Calculated properties

| crystal | symmetry | system | method | remark | result |
|---|---|---|---|---|---|
| NaNbSeS | P-6m2 | - | PBE | - | calculated band gap 0.6 eV |
| hexagonal Ga2NiMn2Lu | P-62m | - | PBE | - | lattice constant a 8.962 Å; lattice constant c 4.123 Å |
| Pb2MnMoO6 | C2/m | - | r2SCAN | - | net magnetic moment 0.0 μB/atom |
| cubic copper monotelluride | Fm-3m | - | r²SCAN+D3(BJ) | - | density of states within about 0.2 eV of the Fermi level 0.472 states/eV per atom; mean Fermi velocity 9.747 10⁵ m/s; shear modulus (Hill average) 27.74 GPa; Young's modulus (Hill average) 75.05 GPa; Poisson's ratio (Hill average) 0.353; longitudinal speed of sound in a polycrystal 3.909 km/s |
| cubic Hf3CoO4F6 | Fm-3m | - | r2SCAN | - | largest spin moment on one atom 2.760 μB |
| CdZnSSe | Pmm2 | at 0.5 GPa | PBE+D3(BJ) | - | volume 24 Å³/atom |
| MgSiBi2 | P3m1 | - | r²SCAN+rVV10 | - | density of states within about 0.2 eV of the Fermi level 0.404 states/eV per atom; mean Fermi velocity 3.454 10⁵ m/s |
| AlBNSb | Pmm2 | - | PET-OMat-S (machine-learned potential) | - | volume 15 Å³/atom |
| TiCoNiSi3 | R3m | +2% biaxial strain in the (0001) plane | PET-OMat-S (machine-learned potential) | - | volume 14 Å³/atom |
| trigonal B2NP | P3m1 | - | PBEsol | - | shear modulus (Hill average) 191.0 GPa; Young's modulus (Hill average) 446.0 GPa; elastic constant C11 462.6 GPa; elastic constant C12 92.87 GPa; elastic constant C13 63.87 GPa; elastic constant C33 666.0 GPa |
| TiSi2O6 | C222 | +2.4% biaxial strain in the (100) plane | HSE06 | - | calculated band gap 5.8 eV |
| Hf3TiCN3 | P4mm | - | r2SCAN | - | volume 11 Å³/atom |
| monoclinic ZrBaSb6 | C2/m | -1.2% biaxial strain in the (001) plane | PBE | - | lattice constant a 15.09 Å; lattice constant b 4.254 Å; lattice constant c 9.672 Å; density 6.217 g/cm³; mean distance to the nearest neighbour 2.980 Å; shortest distance from Sb to its first shell of neighbours 2.876 Å |
| orthorhombic AsTaO4 | Cmmm | - | PBE | - | volume 12 Å³/atom |
| GeSSe | - | 2D slab | HSEsol | doubtful | electron affinity 5.7 eV |
| rhombohedral Ga5As3Sb2 | R3m | - | PBE | - | lattice constant a 4.204 Å; lattice constant c 51.47 Å; density 5.167 g/cm³; mean distance to the nearest neighbour 2.528 Å |